Within LAK, NbNiB (Cmcm) (r2SCAN structure, axes c < a < b) is found to have a Sharvin conductance per unit area through the (111) plane of 0.513 ×10¹⁵ S/m².
V₃GeN (#63) (geometry optimized at the r²SCAN level, axis convention a < c < b) was studied in PBEsol (remark: a lower, magnetic state may exist), where its Sharvin conductance per unit area through the (001) plane equals 0.655 ×10¹⁵ S/m², its Sharvin conductance per unit area through the (100) plane equals 0.623 ×10¹⁵ S/m², its Sharvin conductance per unit area through the (010) plane equals 0.534 ×10¹⁵ S/m², its Sharvin conductance per unit area through the (110) plane equals 0.622 ×10¹⁵ S/m², its Sharvin conductance per unit area through the (101) plane equals 0.665 ×10¹⁵ S/m² and its Sharvin conductance per unit area through the (011) plane equals 0.667 ×10¹⁵ S/m².
Within LAK, Al₃Ir (#194) (crystal structure from r2SCAN) is found to have a Sharvin conductance per unit area through the (0001) plane of 0.338 ×10¹⁵ S/m², a Sharvin conductance per unit area through the (101̄0) plane of 0.235 ×10¹⁵ S/m², a Sharvin conductance per unit area through the (112̄0) plane of 0.237 ×10¹⁵ S/m² and a Sharvin conductance per unit area through the (101̄1) plane of 0.257 ×10¹⁵ S/m².
LiCu2Sn (P63/mmc) (r2SCAN structure) was studied in r²SCAN + spin-orbit coupling, where its Sharvin conductance per unit area through the (0001) plane equals 0.587 ×10¹⁵ S/m², its Sharvin conductance per unit area through the (101̄0) plane equals 0.537 ×10¹⁵ S/m², its Sharvin conductance per unit area through the (112̄0) plane equals 0.536 ×10¹⁵ S/m² and its Sharvin conductance per unit area through the (101̄1) plane equals 0.553 ×10¹⁵ S/m².
Within PBEsol, C14 HfAl2 (P63/mmc) (r2SCAN structure) is found to have a Sharvin conductance per unit area through the (0001) plane of 0.190 ×10¹⁵ S/m², a Sharvin conductance per unit area through the (101̄0) plane of 0.201 ×10¹⁵ S/m², a Sharvin conductance per unit area through the (112̄0) plane of 0.205 ×10¹⁵ S/m² and a Sharvin conductance per unit area through the (101̄1) plane of 0.204 ×10¹⁵ S/m².
Within LAK, Li₂BaSi (#59) (geometry optimized at the r²SCAN level, axis convention a < c < b) (remark: its Fermi surface is small, so slight doping could change this greatly) is found to have a Sharvin conductance per unit area through the (111) plane of 0.0153 ×10¹⁵ S/m².
SrIn₂ (#194) (crystal structure from r2SCAN) was studied in LAK, where its Sharvin conductance per unit area through the (0001) plane equals 0.0386 ×10¹⁵ S/m², its Sharvin conductance per unit area through the (101̄0) plane equals 0.0665 ×10¹⁵ S/m², its Sharvin conductance per unit area through the (112̄0) plane equals 0.0672 ×10¹⁵ S/m² and its Sharvin conductance per unit area through the (101̄1) plane equals 0.0620 ×10¹⁵ S/m².
IrIn₃ (#62) (geometry optimized at the r²SCAN level, axis convention c < a < b) was studied in HSE06, where its Sharvin conductance per unit area through the (001) plane equals 0.341 ×10¹⁵ S/m², its Sharvin conductance per unit area through the (100) plane equals 0.343 ×10¹⁵ S/m², its Sharvin conductance per unit area through the (010) plane equals 0.362 ×10¹⁵ S/m², its Sharvin conductance per unit area through the (110) plane equals 0.331 ×10¹⁵ S/m², its Sharvin conductance per unit area through the (101) plane equals 0.328 ×10¹⁵ S/m² and its Sharvin conductance per unit area through the (011) plane equals 0.331 ×10¹⁵ S/m².